Calculations on C5H8S2 (P21/c) with r2SCAN+rVV10 yield an average Bader volume per C atom of 8.7 Å^3, an average Bader volume per H atom of 6.2 Å^3 and an average Bader volume per S atom of 25.8 Å^3.

With DFT (r2SCAN), we obtain for HfRu₄Al₃ (Pmmm) an average Bader volume per Hf atom of 11.6 Å^3, an average Bader volume per Ru atom of 21.2 Å^3 and an average Bader volume per Al atom of 5.7 Å^3.

Calculations on La₆SnSe₅ (C2/m) with r2SCAN+rVV10 yield an average Bader volume per La atom of 23.9 Å^3, an average Bader volume per Sn atom of 41.8 Å^3 and an average Bader volume per Se atom of 33.5 Å^3.

With r2SCAN+rVV10, we obtain for Fr₂LiGdAt₆ (Fm3̄m) an average Bader volume per Fr atom of 48.0 Å^3, an average Bader volume per Li atom of 4.2 Å^3, an average Bader volume per Gd atom of 18.8 Å^3 and an average Bader volume per At atom of 56.9 Å^3.

With r2SCAN+rVV10, we obtain for Cs₃La₂YTe₆ (C2/m) an average Bader volume per Cs atom of 40.8 Å^3, an average Bader volume per La atom of 23.9 Å^3, an average Bader volume per Y atom of 17.0 Å^3 and an average Bader volume per Te atom of 51.7 Å^3.

With DFT (r2SCAN), we obtain for L12 PaIr₃ an average Bader volume per Pa atom of 15.9 Å^3 and an average Bader volume per Ir atom of 17.1 Å^3.

With DFT (r2SCAN), we obtain for VPd6Au5 (Cmmm) an average Bader volume per V atom of 10.2 Å^3, an average Bader volume per Pd atom of 15.5 Å^3 and an average Bader volume per Au atom of 17.5 Å^3.

Calculations on Hf₃C₂N (Immm) with DFT (r2SCAN) yield an average Bader volume per Hf atom of 11.0 Å^3, an average Bader volume per C atom of 13.8 Å^3 and an average Bader volume per N atom of 12.6 Å^3.

Calculations on SrWMnP2 (I-4m2) with DFT (r2SCAN) yield an average Bader volume per Sr atom of 18.9 Å^3, an average Bader volume per W atom of 17.5 Å^3, an average Bader volume per Mn atom of 11.9 Å^3 and an average Bader volume per P atom of 23.8 Å^3.

With DFT (r2SCAN), we obtain for Hf2Ni3Cu2 (C2/m) an average Bader volume per Hf atom of 13.7 Å^3, an average Bader volume per Ni atom of 13.7 Å^3 and an average Bader volume per Cu atom of 14.1 Å^3.

With DFT (r2SCAN), we obtain for Mo2CrB2 (P4/mbm) an average Bader volume per Mo atom of 12.7 Å^3, an average Bader volume per Cr atom of 9.8 Å^3 and an average Bader volume per B atom of 8.8 Å^3.

With r2SCAN+rVV10, we obtain for Rb₂USe₃S (Immm) an average Bader volume per Rb atom of 29.6 Å^3, an average Bader volume per U atom of 18.1 Å^3, an average Bader volume per Se atom of 41.6 Å^3 and an average Bader volume per S atom of 29.6 Å^3.

Calculations on Y2IrIn (P4/mmm) with DFT (r2SCAN) yield an average Bader volume per Y atom of 15.9 Å^3, an average Bader volume per Ir atom of 28.8 Å^3 and an average Bader volume per In atom of 33.3 Å^3.

With DFT (r2SCAN), we obtain for CaAl₅ (P6/mmm) an average Bader volume per Ca atom of 14.9 Å^3 and an average Bader volume per Al atom of 20.6 Å^3.

With DFT (r2SCAN), we obtain for Rh2Pt8Sb (C2/m) an average Bader volume per Rh atom of 13.7 Å^3, an average Bader volume per Pt atom of 16.1 Å^3 and an average Bader volume per Sb atom of 14.4 Å^3.

With DFT (r2SCAN), we obtain for La₃Rh₂Pt₇ (R3̄m) an average Bader volume per La atom of 19.8 Å^3, an average Bader volume per Rh atom of 16.3 Å^3 and an average Bader volume per Pt atom of 19.5 Å^3.

Calculations on La₈Co₂Pt₃ (C2/m) with DFT (r2SCAN) yield an average Bader volume per La atom of 31.3 Å^3, an average Bader volume per Co atom of 26.7 Å^3 and an average Bader volume per Pt atom of 33.8 Å^3.

Calculations on Y₄Ni₄In (C2/m) with DFT (r2SCAN) yield an average Bader volume per Y atom of 16.9 Å^3, an average Bader volume per Ni atom of 21.9 Å^3 and an average Bader volume per In atom of 25.9 Å^3.

With r2SCAN+rVV10, we obtain for C₁₉H₁₈O₃ (Cc) an average Bader volume per C atom of 10.1 Å^3, an average Bader volume per H atom of 6.5 Å^3 and an average Bader volume per O atom of 14.2 Å^3.

With DFT (r2SCAN), we obtain for Ti₃PdIn₂ (P4/mmm) an average Bader volume per Ti atom of 12.7 Å^3, an average Bader volume per Pd atom of 21.4 Å^3 and an average Bader volume per In atom of 24.3 Å^3.

Calculations on LiSH (Pmc2₁) with DFT (r2SCAN) yield an average Bader volume per Li atom of 3.8 Å^3, an average Bader volume per H atom of 7.0 Å^3 and an average Bader volume per S atom of 36.3 Å^3.

With r2SCAN+U, we obtain for Sn₂VF₆ (P3̄m1) an average Bader volume per Sn atom of 21.5 Å^3, an average Bader volume per V atom of 10.9 Å^3 and an average Bader volume per F atom of 14.4 Å^3.

Calculations on La₂Rh₃InAs₄ (P4̄m2) with DFT (r2SCAN) yield an average Bader volume per La atom of 21.6 Å^3, an average Bader volume per Rh atom of 19.4 Å^3, an average Bader volume per In atom of 18.8 Å^3 and an average Bader volume per As atom of 19.6 Å^3.

Calculations on CrRu₆Al₅ (Cmmm) with DFT (r2SCAN) yield an average Bader volume per Cr atom of 9.4 Å^3, an average Bader volume per Ru atom of 20.6 Å^3 and an average Bader volume per Al atom of 4.9 Å^3.